DFT results

* IrSiP (No. 31): r²SCAN density 9.17 g/cm³, energy above competing phases 81 meV/atom, cohesive energy 5.69 eV/atom
* YbB₄ (No. 127): r²SCAN (remark: the magnetic order is undecided) largest atomic moment 0.26 μB, magnetisation 0.00 T, size of the spin polarisation at Fermi level 0.00 %, lead of parallel spins over the best other order -2 meV per magnetic atom
* CaN4 (I41/amd), face: (0 0 1): r²SCAN+rVV10, with faces that a learned potential relaxed and DFT didn't formation energy of a 5 nm particle, from slabs that a learned potential relaxed and DFT didn't -0.333 eV per atom
* RbLiScHfO3N (Pmma): HSE computed least direct gap 3.79 eV
* RbTi₅O₄Te₂ (No. 123): GGA-PBEsol shear modulus 36 GPa, Young's modulus 92 GPa
* LaPt₆ (No. 166), face: (0 0 1): r²SCAN+rVV10, with faces that a learned potential relaxed and DFT didn't formation energy of a 5 nm particle, from slabs that a learned potential relaxed and DFT didn't -0.352 eV per atom
* Ag₂Au₃Sc₅O₁₀ (No. 12): r²SCAN energy above competing phases 12 meV/atom, cohesive energy 5.69 eV/atom
* Li6Pb2O7 (P-1): r²SCAN bulk modulus 63 GPa